Co3PtNi3 [P63/m], (0001) surface, 10.2 Å film by HSE06 hybrid DFT -> net magnetic moment 1.32 μB/atom
Pt<sub>2</sub>W [P6/mmm, hexagonal] by rMS-RPBEl -> density of states within about 0.4 eV of the Fermi level 0.697 states/eV per atom
GaB<sub>2</sub>As<sub>2</sub>Sb [Imm2, orthorhombic] by PET-MAD-S 1.6 (machine-learned potential) -> formation energy 0.05 eV/atom
Mg<sub>4</sub>Ca<sub>5</sub>Sr [P4/mmm, tetragonal], (110) surface plane, 11.1 Å slab by HSE06 hybrid DFT (remark: doubtful: it includes the strain energy of another functional's geometry) -> surface energy 0.53 J/m2
Pd<sub>6</sub>ZrSc [P4/mmm, tetragonal], neutral Zr on the Pd site (next to 8 Pd and 4 Sc), 32-site supercell, all Δμ = 0 relative to the elemental phases by r2SCAN meta-GGA (remark: doubtful) -> formation energy 1.71 eV
Pt<sub>2</sub>SSe [P-4m2, tetragonal], neutral vacancy on the Pt sublattice, 32-site supercell, all Δμ = 0 relative to the elemental phases by vdW-DF-cx (remark: doubtful: it includes the strain energy of another functional's geometry) -> formation energy 1.53 eV
SbAsAg2Se4 [P2/m] by HSE06 hybrid DFT -> density of states within about 0.4 eV of the Fermi level 0.093 states/eV per atom
Al<sub>3</sub>PtTaTi [Amm2, orthorhombic] by r2SCAN+rVV10 -> density of states within about 0.4 eV of the Fermi level 0.444 states/eV per atom
Mn<sub>2</sub>TaHf [P4/mmm, tetragonal], (110) surface plane, 4.3 Å slab by HSE06 hybrid DFT -> calculated band gap 0.00 eV
Ca3W2N6 [I4/mmm], (101) surface, 3.8 Å film by HSE06 hybrid DFT -> calculated band gap 3.15 eV
In<sub>2</sub>RhBa, film with its surfaces parallel to the (001) planes, about 8 Å thick, with magnesium in place of the outermost indium by SCAN+rVV10 -> density of states within about 0.2 eV of the Fermi level 0.539 states/eV per atom
CrVTaC<sub>2</sub> [R3m, rhombohedral], (11-20) surface plane, 4.5 Å slab by DFT (PBEsol) -> calculated band gap 0.00 eV
BaH<sub>2</sub>TeO<sub>2</sub>F<sub>4</sub> [Pmn2<sub>1</sub>, orthorhombic], Bi substitutional on Te, site fraction 1/4 by r2SCAN meta-GGA -> substitution energy 0.59 eV
CaIrO3-type MgGeO<sub>3</sub>, Sn substitutional on Mg, site fraction 1/6 by r2SCAN meta-GGA (remark: doubtful: it includes the strain energy of another functional's geometry) -> substitution energy 5.92 eV
beta-Cr<sub>2</sub>N [P-31m, trigonal], (10-10) surface plane, 8.2 Å slab by DFT (PBEsol) -> surface energy 2.85 J/m2
Sn<sub>4</sub>Pb<sub>8</sub>S<sub>9</sub>BrSe<sub>2</sub> [Cm, monoclinic], far configuration by rVV10 (remark: doubtful: a label or description may not fit the structure that was computed) -> interaction energy of the pair (negative for attraction) 0.429 eV